First-principles data

Q: What does rSCAN give for AlAsGa$_3$In$_2$P$_5$ [#8] (remark: doubtful: it includes the strain energy of another functional's geometry)?
A: The formation energy referenced to the Cm phases of In$_2$Ga$_3$AlP$_6$ and In$_2$Ga$_3$AlAs$_6$ is 8.205 meV/atom.